Computed values

r2SCAN+rVV10 run on Si2AsP in No. 160 finished: bulk modulus K = 40 GPa
r²SCAN run on In-Ga compound In5Ga2 in No. 72 finished: bulk modulus K = 45 GPa
r²SCAN run on Ru4Si3 in Pnma finished: bulk modulus K = 253 GPa
r2SCAN+U run on Mg2Zn3Ti5O15 (magnesium zinc titanium oxide) in No. 9 finished: bulk modulus K = 190 GPa
r²SCAN run on Mn-Pt-Al compound MnPtAl in No. 194 finished: bulk modulus K = 153 GPa
r²SCAN run on LiSc3O3 (lithium scandium oxide) in No. 221 finished: bulk modulus K = 138 GPa
r2SCAN+rVV10 run on CdTiSnS4Cl2 in No. 156 finished: bulk modulus K = 33 GPa
r²SCAN run on LiAg2Sb in Cmcm finished: bulk modulus K = 67 GPa